Relaxed structures from a DFT study of these cases:
- a 2-atom Fe cluster on bare Si(100), with buckled dimers (p(2×2))
- a single Fe adatom on bare Si(100), with buckled dimers (p(2×2))
- a 3-atom Fe cluster on bare Si(100), with buckled dimers (p(2×2))
- a 4-atom Fe cluster on bare Si(100), with buckled dimers (p(2×2))
- a 5-atom Fe cluster on bare Si(100), with buckled dimers (p(2×2))
- a 6-atom Fe cluster on bare Si(100), with buckled dimers (p(2×2))

They can include metastable forms and reference structures, such as a clean host or a free molecule. Learned potentials proposed many of the starting structures, and made any amorphous part.

A slab (Fe6H16Si56, net moment 8 μB), relaxed in r2SCAN+rVV10 with the first 32 atoms held:
78
Lattice="10.8715 0 0 0 10.8715 0 0 0 27.7" pbc="T T F"
H 0.814 0.798 2.007
H 6.227 0.815 2
H 1.92 1.904 2.007
H 7.338 1.927 2
H 3.515 3.532 2.007
H 8.969 3.509 2
H 4.622 4.638 2.007
H 10.08 4.621 2
H 6.25 6.233 2.007
H 0.791 6.251 2
H 7.356 7.34 2.007
H 1.903 7.362 2
H 3.533 8.945 2
H 8.951 8.968 2.007
H 4.644 10.056 2
H 10.057 10.074 2.007
Si 0 0 2.928
Si 5.436 0 2.928
Si 2.718 2.718 2.928
Si 8.154 2.718 2.928
Si 0 5.436 2.928
Si 5.436 5.436 2.928
Si 2.718 8.154 2.928
Si 8.154 8.154 2.928
Si 4.077 1.359 4.287
Si 9.513 1.359 4.287
Si 1.359 4.077 4.287
Si 6.795 4.077 4.287
Si 4.077 6.795 4.287
Si 9.513 6.795 4.287
Si 1.359 9.513 4.287
Si 6.795 9.513 4.287
Si 5.461 2.726 5.61
Si 8.197 5.398 5.645
Si 0.094 8.03 5.578
Si 5.484 8.113 5.599
Si 8.101 0.053 5.654
Si 0.048 2.689 5.688
Si 2.677 5.463 5.656
Si 2.76 10.803 5.676
Si 9.537 9.477 6.798
Si 4.03 4.048 6.918
Si 6.844 6.788 6.937
Fe 4.093 1.375 6.995
Si 4.162 9.43 6.972
Si 6.658 1.336 7.116
Si 1.516 1.402 7.098
Si 9.516 4.049 7.054
Si 1.385 6.807 7.147
Fe 1.174 9.477 7.081
Fe 8.367 0.079 8.233
Si 10.684 0.211 8.217
Si 5.399 5.442 8.191
Si 8.055 8.207 8.345
Si 8.1 2.724 8.42
Si 10.798 5.454 8.464
Si 2.743 8.271 8.538
Fe 2.993 10.617 8.648
Si 5.277 10.857 8.608
Si 3.064 2.766 8.686
Fe 10.157 8.932 8.962
Fe 1.2 1.58 9.441
Si 6.622 4.073 9.679
Si 4.166 6.779 9.709
Si 1.113 3.917 9.79
Si 6.696 9.42 9.837
Si 9.534 1.536 9.87
Si 9.51 6.87 9.868
Si 1.185 9.957 9.913
Si 7.394 6.179 10.44
Si 3.416 1.056 10.484
Si 3.129 4.809 10.468
Si 4.643 3.096 10.592
Si 8.799 10.242 10.578
Si 5.763 7.704 11.249
Si 0.035 2.603 11.424
Si 10.478 8.663 11.355
Si 1.467 0.712 11.726

A slab (Fe6H16Si56, net moment 8 μB), relaxed in r2SCAN+rVV10 with the first 32 atoms held:
78
Lattice="10.8715 0 0 0 10.8715 0 0 0 27.7" pbc="T T F"
H 0.814 0.798 2.007
H 6.227 0.815 2
H 1.92 1.904 2.007
H 7.338 1.927 2
H 3.515 3.532 2.007
H 8.969 3.509 2
H 4.622 4.638 2.007
H 10.08 4.621 2
H 6.25 6.233 2.007
H 0.791 6.251 2
H 7.356 7.34 2.007
H 1.903 7.362 2
H 3.533 8.945 2
H 8.951 8.968 2.007
H 4.644 10.056 2
H 10.057 10.074 2.007
Si 0 0 2.928
Si 5.436 0 2.928
Si 2.718 2.718 2.928
Si 8.154 2.718 2.928
Si 0 5.436 2.928
Si 5.436 5.436 2.928
Si 2.718 8.154 2.928
Si 8.154 8.154 2.928
Si 4.077 1.359 4.287
Si 9.513 1.359 4.287
Si 1.359 4.077 4.287
Si 6.795 4.077 4.287
Si 4.077 6.795 4.287
Si 9.513 6.795 4.287
Si 1.359 9.513 4.287
Si 6.795 9.513 4.287
Si 5.443 2.747 5.59
Si 8.219 5.375 5.641
Si 2.667 5.473 5.648
Si 0.087 8.025 5.569
Si 5.521 8.085 5.576
Si 8.083 0.057 5.66
Si 0.065 2.679 5.686
Si 2.826 10.747 5.72
Si 9.548 9.508 6.799
Si 4.021 4.072 6.903
Si 6.865 6.763 6.916
Fe 1.026 9.658 6.913
Fe 4.11 1.43 6.985
Si 4.29 9.401 6.995
Si 1.502 1.355 7.08
Si 6.663 1.372 7.109
Si 9.535 4.033 7.06
Si 1.37 6.821 7.132
Si 10.618 0.241 8.214
Si 5.397 5.457 8.166
Fe 8.273 0.02 8.313
Si 8.1 2.733 8.441
Si 8.069 8.125 8.368
Si 2.74 8.288 8.441
Si 10.804 5.455 8.474
Fe 2.989 10.644 8.508
Si 3.02 2.814 8.65
Si 5.33 10.858 8.597
Fe 10.126 8.946 8.97
Fe 1.196 1.579 9.406
Si 6.629 4.111 9.664
Si 4.16 6.815 9.655
Si 1.106 3.921 9.813
Si 1.208 9.941 9.773
Si 9.525 1.526 9.922
Si 9.547 6.869 9.909
Si 6.745 9.44 9.85
Si 3.457 1.059 10.366
Si 3.137 4.833 10.447
Si 7.411 6.218 10.433
Si 4.643 3.118 10.548
Si 8.84 10.222 10.653
Si 5.747 7.733 11.222
Si 10.579 8.684 11.335
Si 0.099 2.554 11.43
Si 1.535 0.636 11.639

A slab (Fe6H16Si56, net moment 4 μB), relaxed in r2SCAN+rVV10 with the first 32 atoms held:
78
Lattice="10.8715 0 0 0 10.8715 0 0 0 27.7" pbc="T T F"
H 0.814 0.798 2.007
H 6.227 0.815 2
H 1.92 1.904 2.007
H 7.338 1.927 2
H 3.515 3.532 2.007
H 8.969 3.509 2
H 4.622 4.638 2.007
H 10.08 4.621 2
H 6.25 6.233 2.007
H 0.791 6.251 2
H 7.356 7.34 2.007
H 1.903 7.362 2
H 3.533 8.945 2
H 8.951 8.968 2.007
H 4.644 10.056 2
H 10.057 10.074 2.007
Si 0 0 2.928
Si 5.436 0 2.928
Si 2.718 2.718 2.928
Si 8.154 2.718 2.928
Si 0 5.436 2.928
Si 5.436 5.436 2.928
Si 2.718 8.154 2.928
Si 8.154 8.154 2.928
Si 4.077 1.359 4.287
Si 9.513 1.359 4.287
Si 1.359 4.077 4.287
Si 6.795 4.077 4.287
Si 4.077 6.795 4.287
Si 9.513 6.795 4.287
Si 1.359 9.513 4.287
Si 6.795 9.513 4.287
Si 5.468 2.748 5.624
Si 8.193 5.394 5.643
Si 0.02 8.094 5.614
Si 5.447 8.141 5.646
Si 2.744 10.813 5.574
Si 8.107 0.058 5.654
Si 0.045 2.695 5.698
Si 2.652 5.504 5.671
Fe 4.089 1.29 6.832
Si 3.954 4.011 6.894
Si 6.848 6.785 6.941
Si 9.56 9.574 6.881
Si 1.566 1.409 7.046
Fe 1.372 9.471 6.99
Si 4.088 9.52 6.976
Si 6.732 1.351 7.105
Si 9.513 4.059 7.072
Si 1.338 6.843 7.149
Si 0.064 0.066 8.29
Fe 5.469 3.068 8.27
Si 5.539 5.415 8.327
Si 8.171 8.183 8.264
Si 8.129 2.748 8.495
Si 10.846 5.408 8.477
Si 5.341 0.094 8.584
Si 3.198 2.421 8.636
Si 2.678 8.286 8.608
Fe 3.097 10.614 8.799
Fe 10.399 8.824 9
Fe 1.288 1.552 9.478
Si 1.298 3.902 9.738
Si 4.137 6.754 9.701
Si 6.789 9.44 9.696
Si 9.625 1.466 9.825
Si 9.479 6.792 9.83
Si 6.772 3.938 10.039
Si 1.303 9.908 10.139
Si 7.292 6.194 10.32
Si 8.942 10.142 10.397
Si 4.649 3.071 10.608
Si 3.42 1.027 10.719
Si 3.145 4.885 10.738
Si 5.78 7.79 11.093
Si 0.075 2.645 11.326
Si 10.412 8.549 11.397
Si 1.402 0.748 11.82

A slab (Fe6H16Si56, net moment 2 μB), relaxed in PBEsol with the first 32 atoms held:
78
Lattice="10.8715 0 0 0 10.8715 0 0 0 27.7" pbc="T T F"
H 0.814 0.798 2.007
H 6.227 0.815 2
H 1.92 1.904 2.007
H 7.338 1.927 2
H 3.515 3.532 2.007
H 8.969 3.509 2
H 4.622 4.638 2.007
H 10.08 4.621 2
H 6.25 6.233 2.007
H 0.791 6.251 2
H 7.356 7.34 2.007
H 1.903 7.362 2
H 3.533 8.945 2
H 8.951 8.968 2.007
H 4.644 10.056 2
H 10.057 10.074 2.007
Si 0 0 2.928
Si 5.436 0 2.928
Si 2.718 2.718 2.928
Si 8.154 2.718 2.928
Si 0 5.436 2.928
Si 5.436 5.436 2.928
Si 2.718 8.154 2.928
Si 8.154 8.154 2.928
Si 4.077 1.359 4.287
Si 9.513 1.359 4.287
Si 1.359 4.077 4.287
Si 6.795 4.077 4.287
Si 4.077 6.795 4.287
Si 9.513 6.795 4.287
Si 1.359 9.513 4.287
Si 6.795 9.513 4.287
Si 5.52 2.707 5.536
Si 8.083 0.043 5.646
Si 2.71 5.419 5.622
Si 8.231 5.366 5.626
Si 0.132 7.978 5.583
Si 5.501 8.092 5.561
Si 0.094 2.652 5.668
Si 2.982 10.531 5.849
Fe 4.025 1.493 6.776
Si 3.988 3.913 6.834
Si 9.475 9.454 6.761
Fe 0.95 9.741 6.75
Si 6.774 6.662 6.882
Si 1.607 1.301 6.984
Si 6.56 1.28 7.037
Si 9.564 4.026 7.02
Si 1.441 6.742 7.102
Si 4.453 9.186 7.285
Si 10.553 0.313 7.998
Fe 8.32 0.324 8.133
Si 5.337 5.289 8.126
Si 8.095 2.714 8.314
Fe 2.878 10.51 8.307
Si 0.034 5.371 8.436
Si 2.752 8.134 8.486
Si 5.05 0.196 8.589
Si 3.137 2.51 8.618
Si 7.852 7.832 8.562
Fe 9.756 9.041 8.915
Fe 1.2 1.483 9.322
Si 1.063 9.757 9.346
Si 6.617 3.998 9.603
Si 6.818 9.88 9.554
Si 9.615 1.665 9.748
Si 1.246 3.796 9.683
Si 4.203 6.703 9.655
Si 9.794 6.944 9.802
Si 3.19 0.687 10.359
Si 3.304 4.628 10.407
Si 7.698 6.051 10.372
Si 4.676 2.774 10.523
Si 8.84 10.441 10.499
Si 6.139 7.788 10.604
Si 10.633 8.924 11.223
Si 0.153 2.546 11.369
Si 1.137 0.372 11.458

A slab (Fe6H16Si56, net moment 3.9 μB), relaxed in rev-vdW-DF2 with the first 32 atoms held:
78
Lattice="10.8715 0 0 0 10.8715 0 0 0 27.7" pbc="T T F"
H 0.814 0.798 2.007
H 6.227 0.815 2
H 1.92 1.904 2.007
H 7.338 1.927 2
H 3.515 3.532 2.007
H 8.969 3.509 2
H 4.622 4.638 2.007
H 10.08 4.621 2
H 6.25 6.233 2.007
H 0.791 6.251 2
H 7.356 7.34 2.007
H 1.903 7.362 2
H 3.533 8.945 2
H 8.951 8.968 2.007
H 4.644 10.056 2
H 10.057 10.074 2.007
Si 0 0 2.928
Si 5.436 0 2.928
Si 2.718 2.718 2.928
Si 8.154 2.718 2.928
Si 0 5.436 2.928
Si 5.436 5.436 2.928
Si 2.718 8.154 2.928
Si 8.154 8.154 2.928
Si 4.077 1.359 4.287
Si 9.513 1.359 4.287
Si 1.359 4.077 4.287
Si 6.795 4.077 4.287
Si 4.077 6.795 4.287
Si 9.513 6.795 4.287
Si 1.359 9.513 4.287
Si 6.795 9.513 4.287
Si 8.079 0.049 5.646
Si 5.517 2.705 5.573
Si 0.13 7.979 5.576
Si 5.556 8.038 5.564
Si 0.093 2.643 5.683
Si 2.695 5.442 5.651
Si 8.229 5.36 5.656
Si 2.956 10.592 5.804
Si 9.52 9.457 6.729
Fe 3.975 1.547 6.825
Fe 0.987 9.716 6.786
Si 4.023 3.986 6.882
Si 1.591 1.305 7.045
Si 9.544 3.983 7.05
Si 6.848 6.709 6.964
Si 6.606 1.314 7.105
Si 4.314 9.174 7.121
Si 1.4 6.766 7.152
Si 10.601 0.266 8.107
Fe 8.339 0.112 8.171
Si 5.369 5.367 8.213
Si 8.004 8.197 8.344
Si 8.14 2.655 8.439
Fe 2.937 10.539 8.408
Si 5.185 0.011 8.534
Si 10.821 5.385 8.466
Si 2.73 8.171 8.52
Si 3.098 2.639 8.671
Fe 10.095 8.923 8.885
Fe 1.199 1.494 9.403
Si 6.632 4.002 9.687
Si 4.161 6.73 9.749
Si 1.176 9.886 9.656
Si 1.147 3.818 9.776
Si 9.562 6.859 9.835
Si 6.661 9.521 9.798
Si 9.591 1.525 9.929
Si 3.362 0.824 10.364
Si 7.437 6.139 10.421
Si 3.183 4.696 10.492
Si 8.832 10.211 10.479
Si 4.657 2.915 10.617
Si 5.807 7.711 11.217
Si 10.553 8.701 11.3
Si 0.127 2.529 11.504
Si 1.428 0.497 11.657

A slab (Fe6H16Si56, net moment 2.2 μB), relaxed in PBEsol with the first 32 atoms held:
78
Lattice="10.8715 0 0 0 10.8715 0 0 0 27.7" pbc="T T F"
H 0.814 0.798 2.007
H 6.227 0.815 2
H 1.92 1.904 2.007
H 7.338 1.927 2
H 3.515 3.532 2.007
H 8.969 3.509 2
H 4.622 4.638 2.007
H 10.08 4.621 2
H 6.25 6.233 2.007
H 0.791 6.251 2
H 7.356 7.34 2.007
H 1.903 7.362 2
H 3.533 8.945 2
H 8.951 8.968 2.007
H 4.644 10.056 2
H 10.057 10.074 2.007
Si 0 0 2.928
Si 5.436 0 2.928
Si 2.718 2.718 2.928
Si 8.154 2.718 2.928
Si 0 5.436 2.928
Si 5.436 5.436 2.928
Si 2.718 8.154 2.928
Si 8.154 8.154 2.928
Si 4.077 1.359 4.287
Si 9.513 1.359 4.287
Si 1.359 4.077 4.287
Si 6.795 4.077 4.287
Si 4.077 6.795 4.287
Si 9.513 6.795 4.287
Si 1.359 9.513 4.287
Si 6.795 9.513 4.287
Si 5.42 2.806 5.518
Si 5.559 8.034 5.546
Si 8.082 0.046 5.646
Si 8.258 5.327 5.62
Si 2.679 5.457 5.635
Si 0.065 8.051 5.612
Si 0.099 2.642 5.683
Si 2.925 10.559 5.807
Fe 4.002 1.486 6.733
Si 6.586 1.414 6.921
Si 3.895 3.915 6.881
Si 6.774 6.577 6.865
Si 9.404 9.442 6.859
Fe 0.912 9.762 6.895
Si 1.582 1.273 7.028
Si 9.589 4.021 7.05
Si 1.421 6.824 7.111
Si 4.351 9.19 7.098
Si 10.443 0.363 8.045
Si 5.317 5.251 8.13
Fe 8.163 0.377 8.178
Si 5.362 0.029 8.386
Si 8.143 2.711 8.383
Si 0.055 5.407 8.442
Fe 3.042 10.551 8.42
Si 2.769 8.188 8.504
Si 3.189 2.396 8.63
Si 7.879 7.613 8.588
Fe 9.517 9.117 9.049
Fe 1.214 1.45 9.351
Si 1.077 9.845 9.359
Si 1.287 3.783 9.621
Si 6.635 3.996 9.609
Si 4.204 6.704 9.639
Si 7.183 9.7 9.687
Si 9.601 1.622 9.902
Si 9.836 6.955 9.869
Si 3.304 0.694 10.432
Si 3.314 4.628 10.398
Si 4.706 2.79 10.522
Si 7.749 5.99 10.459
Si 6.169 7.717 10.552
Si 8.961 10.455 10.922
Si 10.761 8.856 11.202
Si 0.234 2.616 11.381
Si 1.225 0.438 11.512

A slab (Fe6H16Si56, net moment 2 μB), relaxed in rev-vdW-DF2 with the first 32 atoms held:
78
Lattice="10.8715 0 0 0 10.8715 0 0 0 27.7" pbc="T T F"
H 0.814 0.798 2.007
H 6.227 0.815 2
H 1.92 1.904 2.007
H 7.338 1.927 2
H 3.515 3.532 2.007
H 8.969 3.509 2
H 4.622 4.638 2.007
H 10.08 4.621 2
H 6.25 6.233 2.007
H 0.791 6.251 2
H 7.356 7.34 2.007
H 1.903 7.362 2
H 3.533 8.945 2
H 8.951 8.968 2.007
H 4.644 10.056 2
H 10.057 10.074 2.007
Si 0 0 2.928
Si 5.436 0 2.928
Si 2.718 2.718 2.928
Si 8.154 2.718 2.928
Si 0 5.436 2.928
Si 5.436 5.436 2.928
Si 2.718 8.154 2.928
Si 8.154 8.154 2.928
Si 4.077 1.359 4.287
Si 9.513 1.359 4.287
Si 1.359 4.077 4.287
Si 6.795 4.077 4.287
Si 4.077 6.795 4.287
Si 9.513 6.795 4.287
Si 1.359 9.513 4.287
Si 6.795 9.513 4.287
Si 8.078 0.045 5.643
Si 5.396 2.841 5.551
Si 8.249 5.335 5.647
Si 5.556 8.045 5.581
Si 0.044 8.081 5.636
Si 0.099 2.644 5.707
Si 2.669 5.468 5.651
Si 2.876 10.619 5.754
Fe 4.004 1.465 6.771
Si 6.617 1.455 6.914
Si 3.891 3.947 6.929
Si 6.775 6.596 6.916
Si 9.401 9.465 6.906
Si 4.256 9.245 7.04
Fe 0.899 9.773 7.005
Si 1.552 1.264 7.096
Si 9.584 4.018 7.092
Si 1.408 6.842 7.138
Fe 8.096 0.339 8.219
Si 10.426 0.36 8.201
Si 5.323 5.262 8.184
Si 5.401 0.03 8.355
Si 8.185 2.684 8.479
Si 0.066 5.409 8.485
Si 2.784 8.192 8.541
Fe 3.092 10.566 8.549
Si 3.213 2.385 8.675
Si 7.867 7.622 8.668
Fe 9.53 9.123 9.101
Fe 1.245 1.471 9.462
Si 1.111 9.849 9.488
Si 1.333 3.83 9.7
Si 6.66 4.009 9.663
Si 4.203 6.71 9.709
Si 7.209 9.7 9.795
Si 9.838 6.947 9.925
Si 9.631 1.667 10.087
Si 3.393 0.723 10.551
Si 4.7 2.868 10.564
Si 3.281 4.714 10.631
Si 7.752 6.003 10.561
Si 6.15 7.736 10.664
Si 8.986 10.453 11.042
Si 10.778 8.826 11.299
Si 0.272 2.73 11.513
Si 1.321 0.552 11.67
